Computed values

compound; symmetry; case; functional; remark; result
(101) surface of α-cristobalite SiO2 bearing 2.4 trimethylsiloxy and 2.4 OH groups per square nanometer; -; "surface O atom (bonded to H and Si; 3.3 Å below the surface's top heavy atom; one of 4 alike)"; HSE06 ΔSCF on r²SCAN+rVV10 geometries; "its lab check passed, but had no case like this; one of several forms of this termination"; "core-level O 1s binding energy (from the vacuum level, calibrated to one measured line) 537.73 eV; core-level O 1s binding-energy shift (relative to the substrate's own line) 0.50 eV"
monoclinic (P21/c) ZrO2 with Gd on 3.12% of the cation sites and Nb on 3.12% of the cation sites; -; stress-free, one quasi-random Zr30GdNbO64 cell; r²SCAN+rVV10; -; "mean static permittivity (at fixed strain) 20.3; lowest principal static permittivity (at fixed strain) 16.4; middle principal static permittivity (at fixed strain) 21.4; highest principal static permittivity (at fixed strain) 23.1"
IGZO (InGaZnO4); P2/m; complex of nitrogen on the oxygen site and fluorine on the oxygen site (N(O)–F(O)), Ga and Zn ordered in rows, charge +1, spin 1/2, on the O site with 2 Ga and 2 Zn at a mean 2.03 Å and the O site with 3 In and 1 Zn at a mean 2.12 Å, about Cs symmetry, nucleus: In with 5 O at 2.10 to 2.20 Å and 1 F at 2.30 Å, 3.3 Å from the atom with the most spin; PBEsol on HSE06 geometries; -; "quadrupole coupling eQVzz/h of ¹¹⁵In 177 MHz; net spin on the atom (in its Voronoi cell) -0.001 electrons"
the gas-phase reaction Sc(NMe2)3 + H2O → Sc(NMe2)2(OH) + HNMe2; -; -; ωB97M(2)//ωB97M-V; "not checked against measurements; the saddle lies below the separated products; the reactants first form a complex; the barrier from the reactants' complex may be much higher"; activation enthalpy at 298 K (one step, from separated reactants) -87.7 kJ/mol
uncovered W(110) vs. NH2/NH-terminated amorphous Si3N4 (4.3 and 4.3 per nm² respectively); -; "initial uptake of triethylaluminium after the inhibitor (dimethylamino)trimethylsilane (100 Pa; a layer with a one-molecule gap in each cell wherever it stays), under 10 Pa of precursor"; transition-state theory on rev-vdW-DF2//r²SCAN+rVV10 (no better than guessing on published processes); "this method missed its lab check on sticking probabilities; first steps on ideal surfaces, not a film's selectivity; one patch of a glass that a learned potential made; the slab has a lower form; this approach missed its lab check on selectivity; uptake on W(110) may be too high"; "log10 of the uptake rate on W(110) over that on Si3N4 (150 °C) 0.1; log10 of the uptake rate on W(110) over that on Si3N4 (250 °C) 0.9"
SrTiO3 (perovskite, 8 f.u.) with 1 Y-for-Ti and 1 Nb-for-Ti substitutions; -; lowest-energy configuration found, zero stress, space group P1, pseudocubic axes with a ≤ b ≤ c; r²SCAN+rVV10; "not checked against measurements; the cell is polar, so this may be a frozen ferroelectric's response; omits the quantum motion that keeps real SrTiO3 non-polar; includes local shifts around the defects"; ionic polarization from formal charges 22.4 μC/cm²
CH2CN adsorbed on the Al/Co termination of CoAl(110); -; -; rev-vdW-DF2; -; "net Bader charge on the adsorbate -1.29 e; work function change on adsorption (one adsorbate per 0.91 nm²) -0.22 eV; highest harmonic wavenumber of the adsorbate 3142 cm-1"
otherwise H-covered 4H-SiC(0001) with bilayer steps; -; reaction Br* + H* → HBr(g) (recombinative desorption) at two neighbouring atoms of a step's edge (C-Br and C-H), 2.62 nm² cell; ωB97M-V//r²SCAN+rVV10; "r2SCAN+rVV10 missed its lab check on barriers; a spin crossing wasn't calculated; no saddle was found"; activation barrier 3.56 eV